First-principles data

Calculations on C2H14Mn2N2O10P2 [No. 1] with r2SCAN+U+rVV10 yield a conduction-band effective mass of 0.73 m_0. With r2SCAN+rVV10, we obtain for Cl8H2PbSn [No. 12] a conduction-band effective mass of 4.00 m_0. Calculations on AgCuO4P [No. 82] with DFT-r2SCAN yield a conduction-band effective mass of 4.00 m_0. Calculations on CrLu3Mg2S8 [No. 166] with DFT-r2SCAN yield a conduction-band effective mass of 1.40 m_0. Calculations on C20H15N3O [No. 2] with r2SCAN+rVV10 yield a conduction-band effective mass of 3.90 m_0. With DFT-r2SCAN, we obtain for H2O4PRb [No. 122] a conduction-band effective mass of 0.50 m_0. With r2SCAN+rVV10, we obtain for Bi2ErSe6Tl3 [No. 12] a conduction-band effective mass of 0.27 m_0. Calculations on C15H14F2O3S [P-1] with r2SCAN+rVV10 yield a conduction-band effective mass of 24.00 m_0. Calculations on BiCa3P [No. 12] with r2SCAN+rVV10 yield a conduction-band effective mass of 0.99 m_0. With DFT-r2SCAN, we obtain for Mg4Sb2O9 [P-1] a conduction-band effective mass of 0.45 m_0. Calculations on Br4HgPb [No. 12] with r2SCAN+rVV10 yield a conduction-band effective mass of 0.55 m_0. With DFT-r2SCAN, we obtain for Li4ZnH6 [Cc] a conduction-band effective mass of 1.20 m_0.